Si occupying one C site near the interface between (1-100)-oriented 4H-SiC and its SiO2 overlayer (4H-SiC side of interface 1, depth 0.7 Å, site with 4 Si neighbors) was studied in HSE (remark: one site in one model; one charge is only metastable; includes a wider rearrangement of the stack; this method missed its lab check; includes rebonding), where its E_opt(+3 → +2) above EV of 4H-SiC equals 0.66 eV, its ionic relaxation energy in charge state +2 after a vertical transition from charge state +3 equals 0.92 eV and its mass-weighted distortion ΔQ (+3/+2) equals 2.8 amu^½ Å.